Computed values

Within PBEsol on HSE06 geometries, the W(Hf)-v(O) associate in ordered Hf₀.₅Zr₀.₅O₂ (Pc, #7) (polar orthorhombic phase, Hf and Zr in alternate (001) planes, charge +1, spin 1/2, on the O site with 2 Hf and 2 Zr at a mean 2.19 Å, about C1 symmetry, nucleus: Zr with 6 O at 2.06 to 2.23 Å, 3.41 Å from the atom with the most spin) (remark: not checked against measurements) is found to have a quadrupole coupling eQVzz/h of ⁹¹Zr of -47.6 MHz.
Within PBEsol ΔSCF on r²SCAN+rVV10 geometries, a C atom (in CH3In; bonded to 3 H and In) of reacted InMe3 (split into CH3In (on Pd) and 2 × CH3 (on Pd)) on clean Pd(111) (0.95 nm⁻² coverage) (remark: its lab check passed, but had no case like this; other products may be lower; a charge-transfer final state, so the main line may lie higher) is found to have a core-level C 1s binding energy (from the Fermi level, calibrated to one measured line) of 283.64 eV.
Within TASK on r²SCAN geometries, In₂O₃ (Ia-3) at a substitutional I doping level of 1.9×10²¹/cm³ (4.17% of O positions) (periodic dopants in charge state q = 0, undoped lattice parameters from r2SCAN, w/o SOC) (remark: the same calculation in HSE06 missed its lab check) is found to have a rise of the absorption edge (undoped host with as many electrons in rigid bands) of 1.623 eV, an optical effective mass (undoped host with as many electrons in rigid bands) of 0.461 m_e and a unscreened plasma energy (undoped host with as many electrons in rigid bands) of 2.39 eV.
Within RPBE//rev-vdW-DF2, the reaction Al(CH2CHCH2)(N(CH3)2)2* → Al(N(CH3)2)2* + CH2CHCH2* on Al-terminated Ni2Al3(10-11) (remark: this method puts whole depositions too far uphill) is found to have a reaction energy (each species adsorbed separately) of -0.63 eV.
Within LAK on r²SCAN geometries, an O atom (bonded to 3 Ga at 1.83 to 1.91 Å) in Ga₂O₃ in the amorphous state (defect-free, melt-quenched sample 7) (remark: such values missed their lab check; a learned potential made the glass) is found to have a quadrupole coupling C_Q of ¹⁷O of 4.68 MHz.
TiO₂:Ga,P (rutile, 1 Ga_Ti + 1 P_Ti in 16 f.u.) (minimum-energy configuration among those tried, relaxed to σ = 0, SG P1, ideal rutile axes a ≤ b, one domain, 0 K, constant strain) was studied in DFT-PBEsol (remark: the same calculation in r2SCAN+rVV10 missed its lab check; the rutile cell can't hold a distortion that may lower it; the cell is polar, so this may be a frozen ferroelectric's response; undoped rutile TiO2 comes out much too soft), where its lowest principal static permittivity equals 104, its middle principal static permittivity equals 157 and its highest principal static permittivity equals 172.
aqueous [Sc(SO4)2(H2O)4]⁻ (pentagonal bipyramidal, singlet, ligand bound by 3 sulfuryl O; ligand, in any protonation state: sulfate) was studied in B3LYP-D4/C-PCM with no outer waters, where its highest harmonic wavenumber equals 3841 cm-1.
a single Rh adatom on Si(111), with one F on each top Si atom was studied in r²SCAN+rVV10 (remark: this method missed its lab check on barriers; the adatom is metastable, as it's lower once it enters or rearranges the surface; it may sink or react before it hops; it lies within the top layers, so is no ordinary adatom; the saddle lies beneath the surface; may depend on the cell and k-mesh; an idealized termination), where its hopping diffusion barrier in the easiest direction equals 0.320 eV.
Within DFT-r2SCAN, an O atom (bonded to 1 In, 1 Ga and 1 Zn; 3.64 Å from the defect) at interstitial H (charge +1; as a hydroxyl; nearest metals Zn at 2.4 Å, In at 2.5 Å, Zn at 2.5 Å, In at 2.6 Å and Zn at 2.7 Å) in a-In–Ga–Zn–O with cation ratio In:Ga:Zn = 1:1:4 (remark: such values missed their lab check; a learned potential made the glass; includes a lasting rearrangement of the glass) is found to have a quadrupole coupling C_Q of ¹⁷O of 2.46 MHz and a field-gradient asymmetry η of 0.06.
Within RPBE//r²SCAN+rVV10, the reaction O-H* + Ta(OEt)5 → O-Ta(OEt)4* + EtOH (first ligand exchange) on hydroxylated α-Al₂O₃(0001), with 15.3 bridging OH per nm² (simulation cell of area 1.37 nm²) (remark: r2SCAN+rVV10 missed its lab check on barriers; crowded by its periodic images) is found to have an activation barrier (from the adsorbed state) of 0.60 eV, a transition-state energy (relative to the separated reactants) of 1.19 eV and a reverse barrier (from the adsorbed products) of 0.57 eV.
Within r²SCAN on HSE06 geometries, the Al(Y)-Hᵢ associate in C-type Y₂O₃ (charge +2, spin 1/2, on the Y site with 6 O at a mean 2.28 Å, about C1 symmetry, nucleus: O with 3 Y at 2.25 to 2.35 Å, with the most spin) is found to have a quadrupole coupling eQVzz/h of ¹⁷O of -13.1 MHz and a net spin on the atom (in its Voronoi cell) of 0.750 electrons.
A surface Si atom (bonded to O and 2 C, and to C of the adsorbate; 1.1 Å below the adsorbate-free surface's top heavy atom) beside reacted 3-hexyne (turned into C7H13 (with CH3 from the slab, on Si)) on amorphous SiO₂ terminated with 2.1 OSiMe3 and 2.1 OH per nm² (0.69 nm⁻² coverage) was studied in HSE06 ΔSCF on r²SCAN+rVV10 geometries (remark: its lab check passed, but had no case like this; one small patch, and a learned potential made the glass; the surface is metastable, as it has a lower form; other products may be lower), where its core-level Si 2p3/2 binding energy (from the vacuum level of the adsorbate-free surface, calibrated to one measured line) equals 105.59 eV and its core-level Si 2p3/2 binding-energy shift (relative to the substrate's own line) equals -2.83 eV.